* orthorhombic HfMoO5 (Pmn2_1), +2.4% strain applied along the [010] axis: HSE06@PBE calculated band-gap energy 2.36 eV